| Crystal | Symmetry | Case | Method | Remark | Result |
|---|---|---|---|---|---|
| monoclinic Cu$_{2}$Al$_{2}$TeS$_{3}$ (11-1) | C2 | - | DFT (r2SCAN) | - | surface formation energy 0.5 J m⁻² |
| Ca5Si2N6 | C2/c | - | G0W0 with the Bethe-Salpeter equation (from r2SCAN) | estimated for the indirect exciton, with the direct one at 3.61 eV | theoretical G0W0+BSE optical gap 3.42 eV |
| triclinic Fe$_{2}$P$_{2}$O$_{7}$ (ferrous pyrophosphate) | P-1 | (001) facet | DFT (r2SCAN) | - | surface formation energy 0.3 J m⁻² |
| stannite-type Cu$_{2}$CdSiTe$_{4}$ | - | neutral V$_\text{Cu}$, Cu-rich | r2SCAN+rVV10 | - | formation energy E$_{f}$ 0.1 eV |
| hexagonal Y$_{3}$Tl (0001) | P6$_{3}$/mmc | - | DFT (r2SCAN) | - | E$_{vac}$ − E$_{F}$ 3.5 eV |
| NaGdF4 | P1 | - | hybrid DFT (HSE06) | - | theoretical direct gap E$_{g}$^dir 9.53 eV; theoretical electronic band gap E$_{g}$ with SOC included 9.27 eV |
| Mg4CdTe5 | I-4 | (210) surface | r2SCAN+rVV10 | - | valence band maximum below the vacuum level 6.0 eV |
| P2Te2O9 | Cc | - | the study of doping limits (r2SCAN, against HSE06's band edges) | - | p-type doping limit above the VBM 1.07 eV |
| KBaMg2Si2 | P4mm, tetragonal | - | DFT (r2SCAN) | - | atomic volume 28 Å3/atom |
| tetragonal NbRu (211) | - | - | DFT (r2SCAN) | - | surface formation energy 2.3 J m⁻² |
| tetragonal CoBe$_{3}$ (100) | P4/mmm | - | DFT (r2SCAN) | - | surface formation energy 2.5 J m⁻² |
| inverse perovskite Sc$_{3}$InN | - | - | DFT (r2SCAN) | - | formation energy per atom -1.3 eV/atom |
| BiScS3 | R3c | - | HSE06 with spin-orbit coupling | - | theoretical E$_{gap}$ 1.6 eV |
| tetragonal ThOSe (thorium oxyselenide) | P4/nmm | - | DD-r2SCANH with spin-orbit coupling | - | difference between the lowest direct and fundamental band gaps (E$_{dir}$ − E$_{g}$) in DD-r2SCANH 0.00 eV |
| orthorhombic Pr$_{3}$UO$_{7}$ | Cmcm | - | hybrid DFT (HSE06) | 4f moments left out; the magnetic order is undecided | largest atomic magnetic moment 0.86 μ_B; magnetisation μ$_{0M}$ 0.07 T; FM stabilisation energy against the most favourable competing order 0.0 meV per magnetic atom |
| orthorhombic BaPb$_{3}$Te$_{4}$ | Cmmm | - | HSE06 with spin-orbit coupling | - | difference between the direct and fundamental band gaps (HSE06+SOC) 0.02 eV; spin–orbit lowering of the HSE06 gap E$_{g}$ 1.02 eV |
| cubic Mo$_{8}$Zn$_{56}$F | F-43m | without spin polarization | DFT (r2SCAN) | - | formation energy per atom 0.0 eV/atom |
| rhombohedral Bi$_{3}$InS$_{6}$ | R3m | - | HSE06+D3 | - | formation energy per atom -0.5 eV/atom |
| hexagonal HfTaGaC (0001) | P6$_{3}$mc | slab: large | DFT (r2SCAN) | - | O adsorption energy (r2SCAN) -3.757 eV |
| cubic Mg$_{6}$GeO$_{8}$ | Fm-3m | - | the study of doping limits (r2SCAN, against HSE06's band edges) | - | n-type Fermi-level pinning position below the conduction band edge 1.33 eV; p-type doping limit above the VBM 2.12 eV |
| orthorhombic Sn$_{2}$(BF$_{4}$)F$_{3}$ (100) | Pnma | - | r2SCAN+rVV10 | - | surface formation energy 0.2 J m⁻² |
| rhombohedral K$_{2}$Pt(IO$_{3}$)$_{6}$ | R-3 | - | DFT (r2SCAN) | - | theoretical density 5.28 g/cm^3; signed distance to the hull of all other phases (positive above) -27 meV/atom; cohesive energy 3.04 eV/atom |
| Th3P4-type La$_{3}$Se$_{4}$ | - | - | r2SCAN+rVV10 | - | net magnetic moment μ 0.0 Bohr magnetons per atom |
| monoclinic Fe$_{5}$CoAl$_{6}$ (12-2) | P2/m | - | DFT (r2SCAN) | - | E$_{vac}$ − E$_{F}$ 4.6 eV |